Calculated properties

[RPBE//rev-vdW-DF2] reaction Al(Me-amd)(CH3)* → Al(CH3)* + Me-amd* on Cu(111), Me-amd: N,N'-dimethylacetamidinate: activation barrier relative to the adsorbed reactant = 1.46 eV
[optB88-vdW//rev-vdW-DF2] elementary step Rh(CH2CHCH2)(CO)* → Rh(CO)* + CH2CHCH2* on RhAl(110) with mixed Al/Rh termination (remark: the same calculation in rev-vdW-DF2 missed its lab check; close to its periodic image, so may depend on the cell's size): activation barrier relative to the adsorbed reactant = 1.06 eV
[r2SCAN+rVV10//rev-vdW-DF2] the reaction AlHBr* → AlH* + Br* on Al-terminated Al3Ti(110) (remark: the same calculation in rev-vdW-DF2 missed its lab check): activation barrier relative to the adsorbed reactant = 0.29 eV
[RPBE//rev-vdW-DF2] the reaction Rh(C2H5)F5* → RhF5* + C2H5* on Rh(111) (remark: a much lower path may exist): activation barrier relative to the adsorbed reactant = 1.75 eV